## a-InGaZnO (In:Ga:Zn = 5:1:3), O atom (bonded to 3 In and 1 Zn; to 3 In without the defect; 3.72 Å from the defect) at an O vacancy (charge 0; the missing O was bonded to 3 In; nearest metals In at 2.0 Å, Zn at 2.2 Å, In at 2.4 Å, In at 2.5 Å and In at 2.9 Å)
LAK on r2SCAN geometries results
remark: such values missed their lab check; a learned potential made the glass; the structure isn't a minimum in HSE06; it may ionize in a larger cell
¹⁷O C_Q: -2.75 MHz